Calculated properties

| Formula | Symmetry | Functional | Result |
|---|---|---|---|
| C4H4Br2O2 | Pbca | r²SCAN+rVV10 | E_form -0.3 eV atom⁻¹ |
| AcSeS | P21/c | r²SCAN+rVV10 | E_form -2.2 eV atom⁻¹ |
| K3SrAc2O6 | C2/m | r2SCAN | potassium 3p occupation number per atom 5.9; occupied K 3p band center relative to the Fermi level -12.58 eV; actinium 6d occupation number per atom 1.2; occupied Ac 6d band center relative to the Fermi level -1.56 eV; actinium 5f occupation number per atom 0.5; occupied Ac 5f band center relative to the Fermi level -1.02 eV |
| ErMo(CN)8·4H2O | P4/nmm | r²SCAN+rVV10 | mean Er Bader volume 12.5 Å³; mean Mo Bader volume 9.9 Å³; mean C Bader volume 10.3 Å³; mean O Bader volume 18.2 Å³; mean N Bader volume 21.1 Å³; mean H Bader volume 1.9 Å³ |
| CsK2InCl6 | R3 | r2SCAN | r2SCAN band gap without spin-orbit coupling 4.47 eV |
| CuInBr4 | P-42c | r²SCAN+rVV10 | conduction-band effective mass 0.39 m₀ |
| K4ZnSi2O7 | P-1 | r2SCAN | energy offset between the first and second valence bands 0.46 eV |
| PdSb2F12 | P-1 | r²SCAN+rVV10 | conduction-band effective mass along b 2.4 m₀; CB effective mass m_e* at 18° from the a* direction 49 m₀ |
| BaSr4H10 | R-3m | r2SCAN | hull distance 39 meV/atom; cohesive energy 2.79 eV atom⁻¹; theoretical density 3.13 g cm⁻³ |
| Ca4LaY3Se8 | R-3m | r²SCAN+rVV10 | ρλ figure of merit along the worst transport axis 28.6 ×10⁻¹⁶ Ω m² |
| In7Ga2 | P-31m | r2SCAN | real dielectric function ε_1(633 nm) -26; imaginary permittivity ε″ at 633 nm 35 |
| Fe3Pt12Zn | P4/mmm | r2SCAN | largest local spin moment inside an integration sphere 3.59 μB |
| Y6Ir5Au | Immm | r2SCAN | N(E_F) 0.41 per eV per atom |
| Zr6GaP2 | P-62m | r2SCAN | absorptive part of the interband relative permittivity at 0.5 eV 46; absorptive part of the interband relative permittivity at 0.75 eV 29; absorptive part of the interband relative permittivity at 1 eV 28; absorptive part of the interband relative permittivity at 1.25 eV 35; absorptive part of the interband relative permittivity at 1.5 eV 35; absorptive part of the interband relative permittivity at 2 eV 25 |
| BaNbTeO6 | P-31c | r2SCAN | visible light transmission (VLT) through a 10 nm film 76 %; hyperbolic bandwidth 0.57 eV; avg. Im ε_inter for λ from 800 to 2500 nm 0.03 |
| FeCo14Zn | Amm2 | r2SCAN | iron 3d occupation number per atom 6.7; occupied Fe 3d band center relative to the Fermi level -3.17 eV; cobalt 3d occupation number per atom 7.8; occupied Co 3d band center relative to the Fermi level -2.77 eV; zinc 3d occupation number per atom 9.9; occupied Zn 3d band center relative to the Fermi level -7.82 eV |
| FeSbO2F2 | C2/c | HSE06 | theoretical energy gap 2.3 eV |
| UCoB4 | Pbam | r2SCAN | mean U Bader volume 16.4 Å³; mean Co Bader volume 9.7 Å³; mean B Bader volume 8.0 Å³ |
| Tl2NpPu2S6 | C2/m | r²SCAN+rVV10 | electron mass 2° off the a-axis 4.0 m₀; conduction-band effective mass along b 4.8 m₀; conduction-band effective mass at 2° from the normal to the (001) plane 49 m₀ |
| Y2SnSi2 | P4/mbm | r2SCAN | real dielectric function ε_1(633 nm) -4.2; imaginary permittivity ε″ at 633 nm 26 |
| NaYNiH6 | F-43m | r2SCAN | CIELAB lightness L* 53; a* value 2; CIELAB yellow-blue coordinate b* -13; C* 13 |
| ScPtAl | Pnma | r2SCAN | second-order elastic constant C44 71.5 GPa; second-order elastic constant C55 11.2 GPa; second-order elastic constant C66 43.6 GPa |
| NaNd(SO4)2 | P-1 | r2SCAN | ratio of bulk to shear moduli (K/G) 2.10; longitudinal wave velocity 5.26 km/s; shear sound velocity 2.84 km/s; mean acoustic wave velocity 3.17 km/s; Debye characteristic temperature 403 K; minimal lattice thermal conductivity (k_min) 1.1 W/m-K |
| Ag2GaSbS4 | Pmn2_1 | HSE06 | theoretical E_g (direct) 2.30 eV; theoretical E_g (with SOC) 1.99 eV; theoretical smallest direct gap including spin–orbit coupling (SOC) 2.27 eV |